Computed values

monoclinic Hg2Zn3TeS2Se2 [Pm]; r²SCAN (remark: doubtful: it includes the strain energy of another functional's geometry); Hg2Zn3S3Se2–Hg2Zn3Te3Se2 mixing energy (R3m endmembers as reference) 14.50 meV/atom
Hg2Zn3Te2SSe2 [Cm]; GGA-PBEsol (remark: doubtful: it includes the strain energy of another functional's geometry); Hg2Zn3S3Se2–Hg2Zn3Te3Se2 mixing energy (R3m endmembers as reference) 15.03 meV/atom